Simulation summary

* Sr5Ru3H16 in R3m, #160, gap: HSE06, wavelength: 589, thickness: 500: r2SCAN with independent particles and HSE06's gap, at 589 nm refractive index at 589 nm (for photon energies below the direct gap) 2.13, double refraction at 589 nm (if that is longer than the direct-gap wavelength) 0.000